Calculated properties

Calculations on tetragonal magnesium manganese arsenide (MgMn₂As₂) (space group P4̄m2, no. 115) with r²SCAN yield a calculated smallest direct band-gap energy E_g,dir of 1.15 eV.
With HSE, we obtain for monoclinic Na₃MgAsS (space group P2₁/m, no. 11) a calculated smallest direct band-gap energy E_g,dir of 1.68 eV.
Experiment gives Cu3N (Pm-3m) a density of 6.1 g/cm³ (anti-ReO3). Experiment gives Cu3N (Pm-3m) a smallest direct gap of 2.15 eV (film, direct, activated reactive evaporation). With r2SCANh, we obtain for cubic copper(I) nitride a calculated smallest direct band-gap energy E_g,dir of 1.45 eV and a calculated density of 6.23 g/cm3.
With r2SCANh, we obtain for monoclinic Li₃Zn₂SbO₆ (space group C2/m, no. 12) a calculated smallest direct band-gap energy E_g,dir of 4.57 eV, a calculated density of 5.37 g/cm3 and a formation energy with respect to competing phases of 12 meV atom⁻¹.
With HSE, we obtain for LuBiWO6 (space group P21) a calculated smallest direct band-gap energy E_g,dir of 3.79 eV, a calculated density of 8.93 g/cm3 and a formation energy with respect to competing phases of 65 meV atom⁻¹.
With HSE, we obtain for PdPtS2 (space group Pmmm) a calculated smallest direct band-gap energy E_g,dir of 1.27 eV and a calculated density of 8.10 g/cm3.
Calculations on hexagonal potassium cadmium arsenide (KCdAs) (space group P6₃/mmc, no. 194) with r²SCAN yield a calculated smallest direct band-gap energy E_g,dir of 0.22 eV.
With PBE0, we obtain for Rb2PoF6 (space group I4/m) a calculated smallest direct band-gap energy E_g,dir of 7.17 eV and a calculated density of 3.22 g/cm3.